DFT results

PBEsol+D3(BJ) predicts that ordered Hg$_{0.5}$Cd$_{0.5}$Se in P3m1, trigonal has an average volume per atom of 27.8 Å³/atom.

DFT (PBEsol) gives TaMoN$_2$ in P-6m2, hexagonal a compression modulus of 365 GPa.

PBE+D3 predicts that BiSb$_3$Te$_6$ in R3m, rhombohedral ([1-100] axis strained uniaxially by -2.4%) has an E(ε) − E(0) of 3.277 meV/atom and a longitudinal stress in uniaxial tension (+) or compression (−) of -1.297 GPa.

DFT-LDA predicts that WAg in Cmmm, orthorhombic has an average volume per atom of 15.6 Å³/atom.

DFT (PBE) predicts that MgCdHg2Te4 in Pmm2 has an average volume per atom of 35.9 Å³/atom.

PET-OMat-S (machine-learned potential) predicts that wurtzite CdTe in P6$_3$mc, hexagonal (initial space group Cmc21) has an isotropic shear modulus μ (Hill approximation) of 12.69 GPa, a Hill-averaged Young's modulus of 33.65 GPa, an elastic stiffness constant C$_{11}$ of 50.39 GPa, an elastic stiffness constant C$_{12}$ of 26.45 GPa, an elastic stiffness constant C$_{13}$ of 19.64 GPa and an elastic stiffness constant C$_{33}$ of 57.97 GPa. Experiment gives CdTe (F-43m) a shear modulus of 14 GPa (polycrystal, 298 K). Experiment gives CdTe (cubic, F-43m) a Young's modulus of 36.52 GPa.

r2SCAN meta-GGA predicts that MnTiO3 in R3c (at 2 GPa) has a (V − V$_0$)/V$_0$ of -1.103 %.

PET-OMat-S (machine-learned potential) predicts that Hg$_2$ZnSe$_3$ in C2, monoclinic has an average volume per atom of 27.2 Å³/atom.

DFT (PBEsol) predicts that Hf2N2O in P2/c has a formation energy from the elements of -2.30 eV per atom.

DFT (PBEsol) gives Pb$_2$BeSn$_2$Te$_5$ in P4mm, tetragonal (remark: doubtful) a DOS near E$_F$ (about ±0.2 eV) of 0.293 states/eV per atom.

PET-OMAD-S (machine-learned potential) gives Nb5V2C3N4 in Imm2 (-1.2% biaxial strain in the (001) plane) an average volume per atom of 10.1 Å³/atom.

DFT (PBEsol) gives PaN in P63/mmc a polycrystalline transverse sound velocity of 2.157 km/s and a Θ$_D$ (elastic) of 294.0 K.